Within HSE06 (relaxed in HSE06) + transition-state theory with r2SCAN prefactors, interstitial H in amorphous InGaZnO4 of low density (4.75 g/cm³) (168-atom sample no. 8) (remark: a learned potential made the glass; the activation energy is too high, to judge by measurements) is found to have a defect diffusivity at 100 °C in charge state +1, as log10(D in cm²/s) of -26.4, a defect diffusivity at 200 °C in charge state +1, as log10(D in cm²/s) of -21.3, a defect diffusivity at 300 °C in charge state +1, as log10(D in cm²/s) of -18.0 and a defect diffusivity at 400 °C in charge state +1, as log10(D in cm²/s) of -15.6.